PBE0-D3(BJ)/SMD//B3LYP-D4 predicts that the aqueous cleavage of the Ga-O bond of Ga(OH)2(H2O)-OSn(OH)3 (a cluster model of an oxide of In, Ga, Zn or Sn, such as IGZO or ITO) by OH⁻ (with 3 extra water molecules treated explicitly, 1 mol L⁻¹ etchant, via hydrolysis) (remark: this method missed its lab check; includes the metal's uptake of water; the metal may hold too few waters; forms with a further bridge, which can be much lower, were left out) has a Gibbs energy of the reactant complex relative to the separated reactants (25 °C) of -100.5 kJ/mol, a Gibbs energy of the transition state relative to the separated reactants (Ga-O breaks, 25 °C) of -75.3 kJ/mol and a Gibbs energy of the product complex relative to the separated reactants (25 °C) of -80.5 kJ/mol.

HSE06 + transition-state theory with r2SCAN prefactors gives an O vacancy holding one H in amorphous Ga-Zn oxide (Ga:Zn = 2:1) (mean over sites) (remark: a learned potential made the glass; not checked against measurements) a log10 of the lowest-barrier hop's rate per second (charge +1, from H on metal to a hydroxyl, at 100 °C) of -3.9, a log10 of the lowest-barrier hop's rate per second (charge +1, from H on metal to a hydroxyl, at 250 °C) of 0.9 and a log10 of the lowest-barrier hop's rate per second (charge +1, from H on metal to a hydroxyl, at 400 °C) of 3.7.

HISS predicts that a Si dangling bond (backed by three Si, a model of the Pb1 centre) with added S near the interface of SiO2/Si(001) interface (distance from interface 2 into the Si: 0.7 Å) (remark: one site in one model; the site was built around H, so may be tight; a lower structure may be missing; the passivant also bonds to other atoms; not checked against measurements) has a passivation reaction energy (negative if exothermic) exchanging atoms with orthorhombic S8 (Fermi level at mid-gap of Si) of -0.44 eV and a passivation reaction energy (negative if exothermic) from H2S, releasing H2 (Fermi level at mid-gap of Si) of 0.06 eV.

r2SCAN predicts that an O atom (bonded to 4 In; 3.47 Å from the defect) at an O vacancy (charge +2; the missing O was bonded to 3 In and 1 Ga; nearest metals In at 2.2 Å, Ga at 2.3 Å, In at 2.3 Å, In at 2.8 Å and Ga at 3.1 Å) in amorphous In-Ga oxide (In:Ga = 3:1) (remark: such values missed their lab check; a learned potential made the glass; the sign means little, as η is near 1) has a quadrupole coupling C_Q of ¹⁷O of -3.56 MHz and a field-gradient asymmetry η of 0.95.

LC-ωPBE-D3(BJ)/SMD//B3LYP-D4 gives the aqueous cleavage of the Ge-Ge bond of GeH2(GeH3)-GeH3 (a cluster model of germanium) by water (helped by F⁻) (3 more waters included explicitly, 1 mol dm⁻³ etchant, proceeds directly with no adduct) (remark: this method missed its lab check; no saddle was found, so a constrained structure stands in for it) a Gibbs energy of the first transition state relative to the separated reactants (Ge-O forms, Ge-Ge breaks and H transfer, 25 °C) of 161.3 kJ/mol.

PBEsol + defect scattering theory gives a substitutional Mg impurity at the Sc site in Al3Sc (Pm-3m) (remark: not checked against measurements) a residual resistivity in the dilute limit of 7.82 μΩ cm per at.%.

r2SCAN+rVV10 gives an unsupported 4-cation-layer (111) slab cleaved from ferroelectric o-HfO2 (Pca21) (spontaneous polarization along c, positive termination gains 1 F⁻ and negative termination has 1 O swapped for F, both per 45 Å²) (remark: not checked against measurements) a mean bond length of O bound to 4 cations (at the polarization's positive face) of 2.17 Å and a mean Bader charge of O bound to 4 cations (at the polarization's positive face) of -1.35 e.

scalar-relativistic ωB97M-V predicts that a free pair of neutral arsenic and xenon atoms (lowest state found, head-on (180° c.m. scattering), c.m. energies) (remark: not checked against measurements) has a distance of closest approach (at 1 eV) of 2.750 Å, a distance of closest approach (at 3 eV) of 2.191 Å, a distance of closest approach (at 10 eV) of 1.829 Å, a distance of closest approach (at 30 eV) of 1.528 Å, a distance of closest approach (at 100 eV) of 1.197 Å and a distance of closest approach (at 300 eV) of 0.923 Å.

rev-vdW-DF2 predicts that solid Zn(C19H27N2)(Me) (C19H27N2 has SMILES c1ccc([N-]C2CCCCC2)c(=NC2CCCCC2)cc1) (molecular crystal, sp. gr. P-1, Z(primitive) = 4) (remark: this method missed its lab check on differences between like compounds; this functional's sublimation energies depend on the pseudopotentials) has a static sublimation energy (no vibrations) of 143.6 kJ/mol, a sublimation enthalpy at 298 K (estimated as the static energy minus 2RT) of 138.7 kJ/mol, an energy to separate the crystal into unrelaxed molecules of 147.5 kJ/mol and an energy change of a free molecule on relaxing from its shape in the crystal of -3.9 kJ/mol.

r2SCAN + SOC gives In3S4 (Fd-3m) (structure optimized with r2SCAN) a ballistic conductance per area (across the (001) plane) of 0.295 ×10¹⁵ S/m², a ballistic conductance per area (across the (110) plane) of 0.317 ×10¹⁵ S/m² and a ballistic conductance per area (across the (111) plane) of 0.326 ×10¹⁵ S/m².

HSE06 ΔSCF on r2SCAN+rVV10 geometries gives a surface Zn atom (bonded to 3 O, and to O of the adsorbate; 1.6 Å below the adsorbate-free surface's top heavy atom) beside intact adsorbed CoCp(CO)2 on pristine surface of amorphous InGaZnO4 (adsorbate coverage of 0.86 per nm²) (remark: its lab check passed, but had no case like this; one small patch, and a learned potential made the glass; a bond of the surface opens) a core-level Zn 2p3/2 binding-energy shift (relative to the substrate's own line) of 0.22 eV.

ωB97M-V without VV10//ωB97X-D3(BJ) predicts that gaseous ZrCl(NH2)2 (name: diamidochlorozirconium) (remark: not checked against measurements) has a mean static electronic polarizability of 12.5 Å³.

r2SCAN + SOC + Boltzmann transport with a constant mean free path gives SrNi5P3 (Cmcm) (r2SCAN-relaxed structure, a < c < b) (remark: the same calculation in r2SCAN missed its lab check; a component's sign depends on the scattering that is assumed) an ordinary weak-field Hall coefficient at 295 K (negative if electron-like) (field along a) of -0.030 ×10⁻¹⁰ m³/C, an ordinary weak-field Hall coefficient at 295 K (negative if electron-like) (field along b) of -0.959 ×10⁻¹⁰ m³/C, an ordinary weak-field Hall coefficient at 295 K (negative if electron-like) (field along c) of 2.52 ×10⁻¹⁰ m³/C and an ordinary weak-field Hall coefficient at 295 K (negative if electron-like) (averaged over directions) of 0.512 ×10⁻¹⁰ m³/C.

RPBE//rev-vdW-DF2 gives the reaction C2H5* → CH3* + CH2* on Hf/N-terminated HfN(100) (remark: not checked against measurements; the program warned about an electronic state) a reaction energy (each species adsorbed separately) of 0.34 eV.

transition-state theory on ωB97M(2)//PBE0-D3(BJ) with Lindemann falloff gives the gas-phase reaction CH3NHCH2CH2N(CH3)CH3 → CH3N(CH3)CHCH2 + CH3NH2 (remark: the same calculation in ωB97M-V missed its lab check on main-group rates) a log10 of the rate constant in s⁻¹ (300 °C, in 100 Pa of N2) of -11.6.

PBEsol gives Al-doped antipolar orthorhombic Pbca ZrO2 with 6.25% Al on the cation sites and 1.56% charge-compensating O vacancies on the O sites (coherent with the (111) plane of the polar phase at 0% biaxial strain, in its own most stable orientation, one SQS supercell (Zr30Al2O63)) (remark: not checked against measurements) a shortest edge of the pseudocubic cell of 5.033 Å, a middle edge of the pseudocubic cell of 5.066 Å and a longest edge of the pseudocubic cell of 5.226 Å.